Co3CuAl2 (space group #99), neutral Al vacancy (next to 4 Al, 6 Co and 4 Cu), 24-atom cell
functional: PBEsol
remark: doubtful
net spin magnetization integrated over the cell: 10.29 μB

AgAlSSe (space group #24), Zn-for-Al substitution, 1 in 8
functional: r2SCAN+rVV10
remark: doubtful: the moment doesn't fit the electron count, so bands are partly filled on this k-mesh
net spin magnetization integrated over the cell: 0.711 μB
largest local magnetic moment (spin contribution): 0.079 μB

CrIr3 (space group #221), Si-for-Cr substitution, 1 in 8
functional: r²SCAN
remark: doubtful
net spin magnetization integrated over the cell: 9.113 μB

Cs3As2Cl9 (space group #164), Ba-for-Cs substitution (site 2 of 2), 1 in 6
functional: r²SCAN
net spin magnetization integrated over the cell: 1 μB
largest local magnetic moment (spin contribution): 0.402 μB

ScCo4Al (space group #216)
functional: optPBE-vdW
net spin magnetization integrated over the cell: 13.7 μB
largest local magnetic moment (spin contribution): 0.950 μB

theta-Al2O3, H-for-O substitution (site 1 of 3), 4.17% H
functional: r²SCAN
net spin magnetization integrated over the cell: 1 μB
largest local magnetic moment (spin contribution): 0.086 μB

ordered MoS0.5Te1.5 (space group #187), neutral S self-interstitial, 48-atom cell
functional: rVV10
remark: doubtful
net spin magnetization integrated over the cell: 0.285 μB
largest local magnetic moment (spin contribution): 0.084 μB

chalcopyrite CuAlS2, Zr-for-Al substitution, 1 in 10
functional: PBEsol
net spin magnetization integrated over the cell: 1 μB
largest local magnetic moment (spin contribution): 0.477 μB

ZnHfN2 (space group P3m1), Ge substituting for N (6-fold site), 1 in 18
functional: r²SCAN
net spin magnetization integrated over the cell: 1 μB
largest local magnetic moment (spin contribution): 0.253 μB

Ba2BO3Br (space group #164), Ge-for-B substitution, 1 in 6
functional: AM05
net spin magnetization integrated over the cell: 1 μB
largest local magnetic moment (spin contribution): 0.276 μB

K2PtC6N6 (space group #162), B-for-C substitution, 1 in 18
functional: r²SCAN
net spin magnetization integrated over the cell: 1 μB
largest local magnetic moment (spin contribution): 0.530 μB

GdVO4 (space group #141), Bi-for-vanadium substitution, 1 in 6
functional: PBEsol
net spin magnetization integrated over the cell: 42 μB
largest local magnetic moment (spin contribution): 6.884 μB

MnBiVO5 (space group #2), Sn-for-vanadium substitution, 1 in 4
functional: EV93
net spin magnetization integrated over the cell: 1.004 μB
largest local magnetic moment (spin contribution): 4.451 μB

Y3ScO6 (space group #148), P-for-O substitution (site 2 of 2), 1 in 24
functional: r2SCAN+rVV10
net spin magnetization integrated over the cell: 1 μB
largest local magnetic moment (spin contribution): 0.516 μB

Lu2Te3 (space group #148), neutral Cu in an interstitial position, 30-atom cell
functional: HSE06
remark: doubtful
net spin magnetization integrated over the cell: 0.000 μB
largest local magnetic moment (spin contribution): 0.000 μB

CsCrP2S7 (space group #5), N-for-S substitution (site 4 of 4), 1 in 28
functional: PBEsol
net spin magnetization integrated over the cell: 11 μB